Formula & Space group & Case & Functional & Remark & Result \\
\hline
molybdenum phosphide & #187 & isolated 0.84 nm thick (10-10) slab, asymmetric slab of 6 atomic layers, ordered Cl adlayer of 9.7 atoms/nm² on the P-terminated top surface, T = 300 K, transport along [1-210] & RPBE on rescaled r²SCAN geometries & not checked against measurements; the adsorbed atoms are so close that they probably repel and overlap & ballistic conductance divided by width (G$_b$/W) 7.36 G₀/nm; ballistic electrical conductance divided by cross-section area 0.674 ×10¹⁵ S/m²; area-normalized ballistic conductance relative to bulk 1.12; conductivity normalised by its bulk value at the same constant τ 0.696; ballistic conductance normalized to the clean-film value in the same crystallographic direction 0.958 \\
rutile tin dioxide & - & fluorine substituting for oxygen ($\mathrm{F_{O}}$), q = +1, defect density 1×10²⁰ cm⁻³, without phonon-carrier scattering & r²SCAN + T-matrix and Boltzmann transport & this method missed its lab check on dopants that give free carriers; the defect's scattering is probably a little low & κ$_{lat}$ perpendicular to c at 300 K 37.4 W/m-K; κ$_L$ ∥ c at 300 K 54.2 W/m-K \\
clean monoclinic ZrO$_2$(-111) substrate after CO adsorption & - & adsorbed as the whole molecule, 0.75 per square nanometre & RPA@PBEsol//r²SCAN+rVV10 & not checked against measurements & energy of adsorption, negative when adsorption is favorable -0.39 eV \\
clean Ge(001)-(2×1) & - & reaction GaCl3(g) → GaCl2* + Cl* (dissociative adsorption; the two halves go to opposite ends of two neighbouring dimers) at whichever two nearby dimer atoms give the lowest path (bare Ge and bare Ge), A = 2.56 nm² per surface cell & r²SCAN+rVV10 & not checked against measurements; other bonds change too & reaction energy from separated reactants to product -2.37 eV \\
amorphous In-Zn oxide (In:Zn = 1:2) & - & In atom (bonded to 6 O; 3.49 Å from the defect) at interstitial H (charge -1; as a hydroxyl; nearest metals Zn at 2.5 Å, Zn at 2.5 Å, Zn at 2.6 Å, Zn at 2.6 Å and In at 2.7 Å) & r2SCAN & not checked against measurements; a learned potential made the glass; it may ionize in a larger cell; metals trap two of the electrons, and in HSE06 such forms are almost never as stable as charge +1; without the cell's charged background, about 0.2 eV higher per unit of positive charge; with the core hole its sign may differ & initial-state ΔBE(In 1s) vs. the In mean in the defect-free film -0.07 eV; initial-state In 1s core-level shift (CLS) from the same atom's binding energy in the pristine structure -0.23 eV \\
amorphous phase of In-Ga-Zn-O with 3:1:2 cation stoichiometry & - & O atom (neighbours Ga at 1.87 Å (which has 4 O), Ga at 1.97 Å (5 O), Zn at 2.00 Å (4 O), In at 2.63 Å (6 O)), pristine structure from quench run 4, 1 eV line broadening, absolute energy scale set by the measured peak of ZnO & r²SCAN with half a core hole & not checked against measurements; a learned potential made the glass & cross section at the 1st of 2 maxima in the O K-edge NEXAFS spectrum 1.03 Mb; O K-edge absorption cross section at the 2nd of 2 peaks 1.13 Mb \\
[Sn(H$_2$O)$_5$]²⁺ + H$_3$SiO$_4$⁻ = [Sn(H$_3$SiO$_4$)(H$_2$O)$_4$]⁺ + H$_2$O (aqueous) & - & ligand, in any protonation state: silicate & DLPNO-CCSD(T)/CBS//B3LYP-D4 plus ωB97M-V/SMD solvation with no outer waters & the same calculation in ωB97M-V/SMD missed its lab check; the method's mean absolute error on like measurements is 9.5 log units & common logarithm of the equilibrium binding constant at 25 °C 16.9 \\
reaction Ti(N(CH3)2)2(NH2)* → Ti(HN(CH3)2)(N(CH3)2)(NH)* on N/Ti-terminated TiN(100) & - & - & RPBE//rev-vdW-DF2 & this method puts whole depositions too far uphill & reaction energy with each species adsorbed separately 0.50 eV \\
gaseous SiF⁻ & - & triplet, anion of: fluorosilylidyne radical & PBE0-D3(BJ)//ωB97X-D3(BJ) & the singlet is spin-contaminated, so the true gap is probably about twice this & electronic energy of the singlet state with respect to the triplet state 0.20 eV \\
gaseous HfMe(NMe2)2 & - & name: bis(dimethylamido)(methyl)hafnium & ωB97M-V//ωB97X-D3(BJ) & - & cation relaxation energy (E$_{relaxed}$ − E$_{neutral}$ geometry) -0.24 eV; energy change on structural relaxation of the anion after vertical electron attachment 0.00 eV \\
net deposition reaction Co(CO)$_4$ (g) + 2 SiH$_3$N(CH$_3$)$_2$ (g) -> CoSi$_2$ (s) + 2 HN(CH$_3$)$_2$ (g) + 4 CO (g) + 2 H$_2$ (g) & - & - & ωB97M(2) with measured sublimation enthalpies and rev-vdW-DF2's formation energy of the solid & the same calculation in ωB97M-V missed its lab check & ΔH$_r$ at 298 K 1.86 eV \\
rock-salt lanthanum monosulfide & - & r2SCAN lattice parameters and atomic positions & r²SCAN with spin–orbit coupling + Boltzmann transport with a constant mean free path & the same calculation in r2SCAN missed its lab check; without dispersion, so weakly bound layers or chains may lie too far apart & ordinary Hall coefficient for ω$_{cτ}$ ≪ 1 at 295 K (R$_H$ < 0 for electrons) -2.67 ×10⁻¹⁰ m³/C \\
Ni substituting for W at the Σ7 (321)[-111] symmetric tilt grain boundary in bcc W & - & nickel at an areal density of one atom per 0.38 nm² of interface, tensile loading normal to the interface at 0 K, no transverse strain allowed, 60-site bicrystal with a minimum width of 5.5 Å and interfaces 13 Å apart & r2SCAN & not checked against measurements; too small to tell from the scatter between runs & ideal tensile strength change vs. pristine GB -1.2 % \\
CuAl & #12 & (001) slab, outer planes as cut: Al/Cu/Cu/Al2Cu at depths of 0.0/1.2/1.3/2.6 Å, axes: 12.1 × 4.1 × 6.9 Å & r²SCAN+rVV10//rev-vdW-DF2 & not checked against measurements & surface energy (at mid-range chemical potentials) 2.20 J/m² \\
gaseous HfCpBr2⁻ & - & singlet, anion of: dibromo(cyclopentadienyl)hafnium & PBE0-D3(BJ)//ωB97X-D3(BJ) & a ground state's spin is unsure & singlet–triplet splitting ΔE$_{ST}$ (triplet minus singlet, no ZPE) -0.08 eV \\
α-cristobalite SiO2(101) with 4.9 single silanols per nm² & - & surface O atom (bonded to H and Si, and to Hf of the adsorbate; level with the adsorbate-free surface's top heavy atom) beside the adsorbed product of the step Hf-O-H* + ZnEt2 → Hf-O-ZnEt* + C2H6 (earlier: HfCl4 binds at O-H and loses Cl as HCl, then H2O replaces the grafted group's Cl with OH, releasing HCl (three times)), coverage 0.61 per nm² & PBEsol ΔSCF on r²SCAN+rVV10 geometries & its lab check passed, but had no case like this; the product may have lower forms & E$_B$(O 1s) (adsorbate-free surface E$_{vac}$ = 0, calibrated to one experimental line) 539.48 eV; ΔE$_B$(O 1s) relative to the substrate line 1.54 eV \\